Simulation summary

PBEsol run on Ta in Im-3m, randomly distributed substitutional Ag on Ta sites, 6.0 for every 100 atomic sites of the perfect crystal finished: RMS atomic displacement from lattice sites = 0.04 Å, largest principal strain against the perfect crystal at equal volume, in any cell, uncertain by up to 2 points = 0.4 %